Computed values

According to r2SCAN meta-GGA, orthorhombic UMgAl<sub>3</sub> [Cmmm] has a formation energy of -0.14 eV/atom.

At the r2SCAN meta-GGA level, monoclinic KNa<sub>2</sub>BaH<sub>5</sub> [C2] shows a formation energy of -0.37 eV/atom.

According to r2SCAN meta-GGA, tetragonal Ir<sub>3</sub>Ga<sub>2</sub>Sn<sub>2</sub> [I4/mmm] has a formation energy of -0.23 eV/atom.

According to r2SCAN meta-GGA, cubic Zr<sub>2</sub>C has a formation energy of -0.74 eV/atom.